First-principles data

Q: What does HSE06 (partly with r2SCAN force constants) + T-matrix and Boltzmann transport give for Cd_Ge in germanium (q = -2, defect density 1×10²⁰ cm⁻³, RTA at 300 K, without phonon-carrier scattering) (remark: the same calculation in r2SCAN missed its lab check on dopants that give free carriers)?
A: The ν at 50% cumulative κL is 0.98 THz and the mean free path below which phonons carry 50% of the heat is 920 nm.

Task: estimate the PBEsol (partly with r2SCAN force constants) + T-matrix and Boltzmann transport result for As_Si in beta-trisilicon tetranitride (No. 176) (1E20 defects/cm3 of charge -1, As shifted off its lattice site (interstitial-like, adjacent vacancy), no phonon scattering by carriers, single-mode RTA, 300 K) (remark: the same calculation in r2SCAN missed its lab check on dopants that give free carriers; the defect's scattering is probably a little low; may not be converged in the phonon mesh; this method makes the pure crystal's conductivity far too high).
Answer: ν at 50% cumulative κL 2.9 THz and mean free path below which phonons carry 50% of the heat 270 nm

Q: What does r2SCAN + T-matrix and Boltzmann transport give for Sn_B in cubic boron monophosphide (q = +1, defect density 1×10²⁰ cm⁻³, RTA at 300 K, without phonon-carrier scattering) (remark: this method missed its lab check on dopants that give free carriers)?
A: The ν at 50% cumulative κL is 6.1 THz and the mean free path below which phonons carry 50% of the heat is 87 nm.

Task: estimate the HSE06 (partly with r2SCAN force constants) + T-matrix and Boltzmann transport result for Ag on Mg's site in MgO (Fm-3m) (charge -1, no free-carrier scattering, 1e20 defects/cm³, 300 K, relaxation-time approximation) (remark: the same calculation in r2SCAN missed its lab check on dopants that give free carriers; the defect's scattering is probably a little low).
Answer: ν at 50% cumulative κL 6.6 THz and mean free path below which phonons carry 50% of the heat 26 nm